PET-OMat-S (machine-learned potential) gives TiRh$_2$Au$_6$ (Immm, no. 71) a bulk modulus B$_0$ of 149 GPa.

optB86b-vdW predicts that ordered SnS$_{1.75}$Te$_{0.25}$ (Pm, no. 6) has a density of states within about 0.4 eV of the Fermi energy of 0.114 states/eV per atom.

BEEF-vdW gives an In-on-Cu substitution ($\mathrm{In_{Cu}}$) in Bi$_2$CuO$_4$ (I4/mmm, no. 139) (1 of 5 replaced) a density of states within about 0.4 eV of the Fermi energy of 0.079 states/eV per atom.

r²SCAN+SOC predicts that K$_3$Ir$_2$O$_6$ (R-3, no. 148) has a calculated energy gap between occupied and unoccupied states of 0.000 eV.

DFT (PBEsol) predicts that UMn$_4$P$_2$ (001) (P4$_2$/mnm, no. 136) (film thickness 7.1 Å) has a mean nearest-neighbour distance of 2.348 angstrom, a slab thickness between the outermost nuclei of 5.604 angstrom and a separation of the closest pair of atoms of 2.247 angstrom.

DFT (PBEsol) gives rhombohedral ordered CdS0.2Se0.2Te0.6(11-20) surface (R3m) (8.9 Å thick film) an electron affinity (EA) of 4.1 eV.

N12-SX predicts that alpha-cristobalite SiO$_2$ (001) (film thickness 7.0 Å) has a VBM depth below vacuum of 9.2 eV. Experiment gives SiO2 (amorphous) an ionisation energy of 9.4 eV.

PET-OMAD-S (machine-learned potential) gives Y$_3$IrPd$_2$Al$_3$ (P-62m, no. 189) (remark: without LO-TO splitting) a maximum zone-center phonon frequency (no LO-TO splitting) of 305 cm⁻¹.

DFT (PBEsol) predicts that Zr$_3$Sn (Pm-3m, no. 221) has a density of states within about 0.2 eV of the Fermi energy of 1.262 states/eV per atom and a mean magnitude of the group velocity on the Fermi surface of 3.127 10⁵ m/s.

revTPSS predicts that BeZn2Hg2Te5 (Pm) has a hole effective mass (harmonic mean over directions) of 0.139 m_0 and a mixing enthalpy with respect to R3m BeZn$_4$Te$_5$ and R3m BeHg$_4$Te$_5$ of 7.216 meV atom⁻¹.

DFT (PBEsol) predicts that the (1 0 0) facet of monoclinic KAuCl2 (potassium gold chloride) (C2/m) (8.1 Å thick film) (remark: doubtful) has a slab thickness between the outermost nuclei of 5.963 angstrom.

HSE06 hybrid DFT predicts that SrPtIn (010) (Pnma, no. 62) (film thickness 9.1 Å) has a density of states within about 0.2 eV of the Fermi energy of 0.420 states/eV per atom.

DFT (PBEsol) predicts that a Te-on-I substitution ($\mathrm{Te_{I}}$) in a sheet of RhClI$_2$ (1 of 16 replaced) has an energy of substitution of 0.9 eV.

DFT (PBEsol) gives Au2AgPd7Sn2 (Cm) an avg. distance from Ag to its 12 NNs of 2.845 angstrom and an avg. distance from Pd to its 12 NNs of 2.835 angstrom.

HSE06 hybrid DFT predicts that a Sb-on-Mo substitution ($\mathrm{Sb_{Mo}}$) in TiV$_2$MoN$_4$ (P3m1, no. 156) (1 of 4 replaced) has a density of states within about 0.4 eV of the Fermi energy of 0.271 states/eV per atom.

DFT-LDA gives the tetragonal RbSrCl2Br (1 0 1) surface (P4/mbm) (7.0 Å thick film) (remark: doubtful: the cells may differ in a second way, such as a distortion that only some of them made, so their differences needn't come from the stated change) a calculated bandgap energy of 3.9 eV.